With GGA-PBEsol, we obtain for Sn substituting for As (site 3 of 6) in InGa5As6 in Pm (8.33% Sn) a calculated energy gap between occupied and unoccupied states of 0.000 eV.
With PET-OMAD-S (machine-learned potential), we obtain for cubic SnCsCl3 in #221 an enthalpy of formation of -1.48 eV/atom.
With HSE, we obtain for the LiSbO3 (11-20) surface in #148 (5.2 Å thick film) an ionisation energy of 8.19 eV.
With r²SCAN, we obtain for the L10 FeNi (110) surface (5.2 Å thick film) a net spin moment of 1.81 Bohr magnetons per atom.
With r2SCAN+SOC, we obtain for a neutral Si vacancy (site 9 of 9) in ordered Ge0.5Si4.5C in #1 (24-atom host supercell) an electronic density of states near the Fermi level (within about 0.4 eV) of 0.203 states/eV per atom.
With GGA-PBEsol, we obtain for ReW3 in #223 an a-axis length of 4.993 Å. Experiment gives ReW3 (A15, Pm-3n) a = 5.018 Å (film).
Calculations on the rock-salt CdO (110) surface (11.8 Å thick film) with GGA-PBE (remark: doubtful) yield an electronic density of states near the Fermi level (within about 0.2 eV) of 0.128 states/eV per atom.
With PBE+D3(BJ), we obtain for a freestanding sheet of α-SnO (5 layers thick) an ionisation energy of 4.15 eV. Measurements on SnO (P4/nmm) find an ionisation energy of 4.65 eV (film, p-type, measured in air, photoelectron spectroscopy in air).